DFT results

Na₂SrZrF₈ (I4̄, no. 82)
functional: r2SCAN meta-GGA
formation energy: -3.78 eV per atom